Calculated properties

We ran r2SCAN on W2CuHoO8 [P2/c, No. 13] and found that its B0 is 102 GPa.

We ran r2SCAN with spin–orbit coupling on InLaGeSe4 [P21, No. 4] and found that its valence-band spin-splitting energy is 15 meV, its VB spin-splitting coefficient α is 0.18 eV Å, its CB spin splitting is 0.00 meV and its SOC-induced spin-splitting parameter α (conduction band) is 0.08 eV Å.

We ran r2SCAN on SrCeAg2F8 [Pmmm] and found that its electron effective mass along a is 7.0 m₀.

We ran r2SCAN with spin–orbit coupling on Rb4P2O7 [P63/mmc] and found that its electronic band gap at the r2SCAN+SOC level is 4.37 eV.